Crystal & Symmetry & Method & Remark & Result \\
\hline
ZrCuGeSi & P4/nmm & DFT-r2SCAN & - & bulk modulus 131 GPa \\
orthorhombic Sr$_2$Nb$_2$O$_7$(010) on top of tetragonal Si$_3$Ge(112) [diamond structure (110)] & - & r²SCAN+rVV10 with HSE06 band edges & - & valence offset (film less substrate) -3.50 eV; conduction offset (film less substrate) -0.277 eV \\
monoclinic Ga$_2$Se$_3$(010) deposited on cubic HgF$_2$(110) & - & r²SCAN+rVV10 & - & work of separation 1.39 J/m²; shortest distance across 1.83 Å; interface dipole -0.208 eV \\
InSe(0001) [P6$_3$/mmc] deposited on tetragonal LaSF(001) & - & r²SCAN+rVV10 & - & work of separation 0.235 J/m²; shortest distance across 3.48 Å; interface dipole -0.171 eV \\
P63/mmc Mg(0001) on P-3m1 HfS2(0001) & - & r²SCAN+rVV10 & this method failed a lab check: work of separation & work of separation 0.584 J/m² \\
monoclinic V$_2$Se$_9$(110) on top of monoclinic Al$_2$O$_3$(100) & - & r²SCAN+rVV10 with HSE06 band edges & - & valence offset (film less substrate) 1.69 eV; conduction offset (film less substrate) -3.42 eV \\
cubic PdCu$_3$(111) deposited on cubic Au(111) & - & r²SCAN+rVV10 & - & work of separation 2.77 J/m²; shortest distance across 2.55 Å; contact potential -0.307 eV \\
V(110)/BaO-terminated BaZrO$_3$(001) & - & r²SCAN+rVV10 & - & spacing 2.42 Å \\
orthorhombic SiSe$_2$(110) deposited on hexagonal MgMoN$_2$(10$\bar{1}$2) & - & r²SCAN+rVV10 & - & work of separation 0.296 J/m²; shortest distance across 2.77 Å; interface dipole -0.591 eV \\
W(110)/BaF$_2$(111) & - & r²SCAN+rVV10 & this method failed a lab check: a work of adhesion's change between two substrates & work of separation 0.780 J/m²; work of adhesion (at most twice the metal's surface energy) 0.775 J/m²; contact angle 143 degrees \\
Ge/Ge$_{0.15625}$Si$_{0.84375}$ heterojunction, strained to Ge$_{0.96875}$Sn$_{0.03125}$ (001) & - & HSE06 + spin-orbit coupling & - & electron barrier from the first layer into the second -0.661 eV; hole barrier from the first layer into the second 0.419 eV; computed first layer's gap 0.665 eV; computed second layer's gap 0.423 eV \\
Fm-3m ScB12(100) on Pnma GeS(001), fit 3 & - & r²SCAN+rVV10 & - & shortest distance across 1.88 Å; interface dipole 0.222 eV \\